{"formula": "uncovered W(110) substrate", "case": "recoil ejection of W from the surface, kick along the outward normal to the W atom, which has 10 W-W bonds to the surface and is outermost, 0.85 nm² cell at 0 K, one trajectory after a recoil of 11.18 eV", "xc": "r²SCAN molecular dynamics", "gain in potential energy (at 159.03 fs) [eV]": 9.58, "gain in potential energy (at 207.03 fs) [eV]": 9.81, "gain in potential energy (at 261.03 fs) [eV]": 10.15}
{"formula": "(2×1)-reconstructed silicon (100) surface with one chlorine atom bonded to each dimer atom", "case": "one impact of a neutral 25 eV Ar atom, incident along the normal, aimed at a point 0.1 Å from the middle of the widest gap between the top atoms, on a line that passes 1.90 Å from Si 1.2 Å below the top and 0.15 Å from Si 2.5 Å below the top, slab at 0 K, depths below the host's highest atom, negative above it", "xc": "r²SCAN molecular dynamics", "remark": "one trajectory, not a mean", "gain in potential energy (at 1.2 fs) [eV]": -0.03, "gain in potential energy (at 7.1 fs) [eV]": 0.03, "gain in potential energy (at 13 fs) [eV]": 0.38, "gain in potential energy (at 19 fs) [eV]": 1.10, "gain in potential energy (at 25.1 fs) [eV]": 1.57, "gain in potential energy (at 31.2 fs) [eV]": 1.23}
{"formula": "(0001) surface of graphite", "case": "one impact of a neutral 5 eV Ar atom, incident at 45° from the normal, on a line that passes 1.42 Å from C at the top and 0.43 Å from C at the top, slab at 0 K, depths below the host's highest atom, negative above it", "xc": "r²SCAN molecular dynamics", "remark": "the total energy wasn't well conserved; one trajectory, not a mean", "gain in potential energy (at 98.8 fs) [eV]": 1.27, "gain in potential energy (at 117 fs) [eV]": 1.36, "gain in potential energy (at 135.2 fs) [eV]": 1.27, "gain in potential energy (at 153.3 fs) [eV]": 0.94, "gain in potential energy (at 171.5 fs) [eV]": 0.62, "gain in potential energy (at 213.1 fs) [eV]": 0.54}
{"formula": "hydroxylated monoclinic HfO2(001), with 7.6 bridging OH per nm²", "case": "recoil ejection of OH from the surface, kick along the outward normal to the group OH as a whole, which has 2 O-Hf bonds to the surface and whose O lies 0.51 Å below the highest atom, 1.06 nm² cell at 0 K, one trajectory after a recoil of 7.952 eV", "xc": "r²SCAN molecular dynamics", "gain in potential energy (at 5.79 fs) [eV]": 1.05, "gain in potential energy (at 12.15 fs) [eV]": 2.58, "gain in potential energy (at 19.34 fs) [eV]": 3.72, "gain in potential energy (at 26.09 fs) [eV]": 4.47, "gain in potential energy (at 35.02 fs) [eV]": 5.15, "gain in potential energy (at 45.38 fs) [eV]": 5.53}